compound; case; method; remark; result
Si(100)-(2×1), with one Cl on each dimer atom; reaction Cl* + Si2H6 → SiH3* + SiH3Cl, 1.18 nm² cell; r2SCAN+rVV10; the saddle covers only part of the step; "Si–Cl separation at the saddle point for the bond that forms 2.31 angstrom; Si-Si separation at the saddle point (bond formed in the reaction) 2.77 angstrom; dTS(Cl–Si) of the bond cleaved in the reaction 3.52 angstrom; Si-Si distance at the transition state, for a bond that the reaction breaks 2.52 angstrom; lower limit of the transition-state imaginary frequency 203 1/cm"
bare W(110); "reaction Cl* + SiMe3* → SiMe3Cl (ligand's removal by a reducing agent's fragment; following SiMe3Cl → SiMe3* + Cl*; the grafted Si is bonded to three W of the surface), 1.13 nm² cell"; r2SCAN+rVV10; -; "TS distance between the Si and Cl atoms that become bonded 2.41 angstrom; TS bond length r(Si–W), shortest of 3 bonds broken in the reaction 3.94 angstrom; TS bond length r(Si–W), longest of 3 bonds broken in the reaction 5.58 angstrom; TS bond length r(Cl–W), shortest of 3 bonds broken in the reaction 2.54 angstrom; TS bond length r(Cl–W), longest of 3 bonds broken in the reaction 4.37 angstrom; TS bond length of the shorter of the two C–W bonds that are cleaved 4.54 angstrom"
α-cristobalite SiO2 cut along the (101) plane and hydroxylated to 4.9 Q³ Si–OH groups per nm²; etch step (*O)3Si(NH2) + HCl(g) → (*O)2SiCl(NH2) + *OH (HCl breaking the Si-O back bond), in-plane cell area of 1.63 nm²; r2SCAN+rVV10; -; "Si-Cl distance at the transition state (a bond that the reaction forms) 2.16 Å; O-H distance at the transition state (a bond that the reaction forms) 0.97 Å; scissile Cl–H bond length in the transition structure 2.10 angstrom; scissile Si–O bond length in the transition structure 2.26 angstrom"
Co(0001) surface, no adsorbates or surface termination groups; "reaction Cl* + SiMe3* → SiMe3Cl (ligand's removal by a reducing agent's fragment; following SiMe3Cl → SiMe3* + Cl*; the grafted Si is bonded to three Co of the surface), surface supercell of 0.84 nm²"; r2SCAN+rVV10; -; "TS distance between the Si and Cl atoms that become bonded 2.41 angstrom; TS bond length r(Si–Co), shortest of 3 bonds broken in the reaction 3.70 angstrom; TS bond length r(Si–Co), longest of 3 bonds broken in the reaction 5.00 angstrom; TS bond length r(Cl–Co), shortest of 3 bonds broken in the reaction 2.37 angstrom; TS bond length r(Cl–Co), longest of 3 bonds broken in the reaction 2.46 angstrom; lower limit of the transition-state imaginary frequency 142 1/cm"
Si0.5Ge0.5(100)-(2×1), with one Cl on each dimer atom; "etch step (*Ge)2SiCl2 + HCl(g) → (*Ge)SiCl3 + *GeH (HCl breaking the Si-Ge back bond; once the site has reacted with 1 HCl), at the Si that starts bonded to Cl at 2.05, Cl at 2.07, Ge at 2.40 and Ge at 2.41 Å, whose 2.41 Å bond breaks, 1.22 nm² cell"; r2SCAN+rVV10; "includes the strain of a crowded layer; one random arrangement of the alloy"; "Si-Cl distance at the transition state (a bond that the reaction forms) 2.36 Å; Ge-H distance at the transition state (a bond that the reaction forms) 1.88 Å; scissile Cl–H bond length in the transition structure 1.73 angstrom; scissile Si–Ge bond length in the transition structure 2.53 angstrom; lower limit of the transition-state imaginary vibrational frequency 836 1/cm"
β-Si3N4(0001) terminated with 6.0 Cl/nm² and 6.0 NH/nm²; reaction Cl* + SiMe3(NMe2) → NMe2* + SiMe3Cl (SiMe3(NMe2) = (dimethylamino)trimethylsilane), supercell area of 1.50 nm²; r2SCAN+rVV10; the saddle covers only part of the step; "Si–Cl separation at the saddle point for the bond that forms 3.35 angstrom; N–Si separation at the saddle point for the bond that forms 2.57 angstrom; dTS(Cl–Si) of the bond cleaved in the reaction 3.86 angstrom; dTS(Si–N) of the bond cleaved in the reaction 1.92 angstrom; lower limit of the transition-state imaginary frequency 50 1/cm; ZPE correction to the transition-state energy, relative to the separated reactants 0.14 eV"